Calculated properties

Calculations on K2PdHg2Cl8 (C2/m) with r²SCAN yield a theoretical direct gap Eg,dir of 1.968 eV.